Calculated properties

the P + Pt system (two neutral atoms in free space) (lowest electronic state found, relative to the separate atoms) was studied in scalar-relativistic ωB97M-V (remark: not checked against measurements), where its interaction energy at a separation of 0.6 Å equals 914.3 eV, its interaction energy at a separation of 0.7 Å equals 541.3 eV, its interaction energy at a separation of 0.8 Å equals 331.0 eV and its interaction energy at a separation of 0.9 Å equals 203.3 eV.

Within scalar-relativistic CCSD(T), the Si + Ge system (two neutral atoms in free space) (lowest electronic state found, relative to the separate atoms) (remark: not checked against measurements) is found to have an interaction energy at a separation of 0.2 Å of 8531.3 eV, an interaction energy at a separation of 0.25 Å of 5341.1 eV, an interaction energy at a separation of 0.3 Å of 3484.6 eV, an interaction energy at a separation of 0.35 Å of 2348.6 eV, an interaction energy at a separation of 0.4 Å of 1642.3 eV and an interaction energy at a separation of 0.45 Å of 1190.3 eV.

Within scalar-relativistic CCSD(T), an isolated pair of neutral Cl and Se atoms (lowest electronic state found, relative to the separate atoms) (remark: not checked against measurements) is found to have an interaction energy at a separation of 0.4 Å of 2096.4 eV, an interaction energy at a separation of 0.45 Å of 1551.1 eV, an interaction energy at a separation of 0.5 Å of 1143.1 eV, an interaction energy at a separation of 0.6 Å of 628.0 eV, an interaction energy at a separation of 0.7 Å of 374.6 eV and an interaction energy at a separation of 0.8 Å of 239.4 eV.

the N + Br system (two neutral atoms in free space) (lowest electronic state found, relative to the separate atoms) was studied in scalar-relativistic Hartree-Fock (remark: not checked against measurements), where its interaction energy at a separation of 0.4 Å equals 994.8 eV, its interaction energy at a separation of 0.45 Å equals 716.7 eV, its interaction energy at a separation of 0.5 Å equals 529.5 eV, its interaction energy at a separation of 0.6 Å equals 309.1 eV, its interaction energy at a separation of 0.7 Å equals 190.7 eV and its interaction energy at a separation of 0.8 Å equals 117.2 eV.

an isolated pair of neutral Cu and Sn atoms (lowest electronic state found, relative to the separate atoms) was studied in scalar-relativistic r²SCAN (remark: not checked against measurements), where its interaction energy at a separation of 0.3 Å equals 8988.4 eV, its interaction energy at a separation of 0.35 Å equals 6033.0 eV, its interaction energy at a separation of 0.4 Å equals 4218.1 eV, its interaction energy at a separation of 0.45 Å equals 3031.7 eV, its interaction energy at a separation of 0.5 Å equals 2161.5 eV and its interaction energy at a separation of 0.6 Å equals 1151.2 eV.

Within scalar-relativistic CCSD(T), an isolated pair of neutral Se and Xe atoms (lowest electronic state found, relative to the separate atoms) (remark: not checked against measurements) is found to have an interaction energy at a separation of 1.4 Å of 49.10 eV, an interaction energy at a separation of 1.5 Å of 33.38 eV, an interaction energy at a separation of 1.6 Å of 22.50 eV, an interaction energy at a separation of 1.8 Å of 9.971 eV, an interaction energy at a separation of 2 Å of 4.310 eV and an interaction energy at a separation of 2.2 Å of 1.913 eV.

Within scalar-relativistic MP2, the Ti + Sn system (two neutral atoms in free space) (lowest electronic state found, relative to the separate atoms) (remark: not checked against measurements) is found to have an interaction energy at a separation of 2 Å of 0.112 eV and an interaction energy at a separation of 2.4 Å of -2.534 eV.

Within scalar-relativistic ωB97M-V, the Be + Na system (two neutral atoms in free space) (lowest electronic state found, relative to the separate atoms) (remark: not checked against measurements) is found to have an interaction energy at a separation of 1.2 Å of 8.927 eV, an interaction energy at a separation of 1.3 Å of 7.020 eV, an interaction energy at a separation of 1.4 Å of 5.583 eV, an interaction energy at a separation of 1.5 Å of 4.441 eV, an interaction energy at a separation of 1.6 Å of 3.512 eV and an interaction energy at a separation of 1.8 Å of 2.162 eV.

Within scalar-relativistic CCSD(T), an isolated pair of neutral Se and Hg atoms (lowest electronic state found, relative to the separate atoms) (remark: not checked against measurements) is found to have an interaction energy at a separation of 1.1 Å of 142.4 eV, an interaction energy at a separation of 1.2 Å of 90.04 eV, an interaction energy at a separation of 1.3 Å of 57.45 eV, an interaction energy at a separation of 1.4 Å of 36.75 eV, an interaction energy at a separation of 1.5 Å of 23.38 eV and an interaction energy at a separation of 1.6 Å of 14.67 eV.

Within scalar-relativistic CCSD(T), the Ca + Rh system (two neutral atoms in free space) (lowest electronic state found, relative to the separate atoms) (remark: not checked against measurements) is found to have an interaction energy at a separation of 0.7 Å of 530.9 eV, an interaction energy at a separation of 0.8 Å of 306.3 eV, an interaction energy at a separation of 0.9 Å of 180.9 eV, an interaction energy at a separation of 1 Å of 109.8 eV, an interaction energy at a separation of 1.1 Å of 67.55 eV and an interaction energy at a separation of 1.2 Å of 41.28 eV.

the Zn + Te system (two neutral atoms in free space) (lowest electronic state found, relative to the separate atoms) was studied in scalar-relativistic PBE0 (remark: not checked against measurements), where its interaction energy at a separation of 2.2 Å equals -0.737 eV and its interaction energy at a separation of 2.4 Å equals -0.893 eV.

an isolated pair of neutral Ne and Se atoms (lowest electronic state found, relative to the separate atoms) was studied in scalar-relativistic MP2 (remark: not checked against measurements), where its interaction energy at a separation of 2.8 Å equals 0.084 eV and its interaction energy at a separation of 3 Å equals 0.033 eV.

Within scalar-relativistic r²SCAN, an isolated pair of neutral Sc and Br atoms (lowest electronic state found, relative to the separate atoms) (remark: not checked against measurements) is found to have an interaction energy at a separation of 0.25 Å of 7970.4 eV, an interaction energy at a separation of 0.3 Å of 5199.9 eV, an interaction energy at a separation of 0.35 Å of 3598.0 eV, an interaction energy at a separation of 0.4 Å of 2558.5 eV, an interaction energy at a separation of 0.45 Å of 1794.4 eV and an interaction energy at a separation of 0.5 Å of 1292.3 eV.

the Ar + Cr system (two neutral atoms in free space) (lowest electronic state found, relative to the separate atoms) was studied in scalar-relativistic PBE0 (remark: not checked against measurements), where its interaction energy at a separation of 0.5 Å equals 878.1 eV, its interaction energy at a separation of 0.6 Å equals 518.1 eV, its interaction energy at a separation of 0.7 Å equals 308.1 eV, its interaction energy at a separation of 0.8 Å equals 181.9 eV, its interaction energy at a separation of 0.9 Å equals 114.3 eV and its interaction energy at a separation of 1 Å equals 76.61 eV.

Within scalar-relativistic Hartree-Fock, the He + V system (two neutral atoms in free space) (lowest electronic state found, relative to the separate atoms) (remark: not checked against measurements) is found to have an interaction energy at a separation of 1.2 Å of 6.106 eV, an interaction energy at a separation of 1.3 Å of 4.094 eV, an interaction energy at a separation of 1.4 Å of 2.761 eV, an interaction energy at a separation of 1.5 Å of 1.931 eV, an interaction energy at a separation of 1.6 Å of 1.423 eV and an interaction energy at a separation of 1.8 Å of 0.926 eV.

Within scalar-relativistic CCSD(T), the C + As system (two neutral atoms in free space) (lowest electronic state found, relative to the separate atoms) (remark: not checked against measurements) is found to have an interaction energy at a separation of 1.5 Å of -3.353 eV.